First-principles data

| formula | space group | case | theory | energy of substitution [eV] |
|---|---|---|---|---|
| Zn₃Cu₃Au₂ | Pmmm | Ni incorporated on the Cu sublattice (next to 4 Au, 4 Cu and 4 Zn), 1-in-12 replacement | SevenNet-0 (machine-learned potential) | 0.0 |
| Ni₃RuTi₄ | P4/mmm | Co incorporated on the Ru sublattice, 1-in-4 replacement | r2SCAN | 1.0 |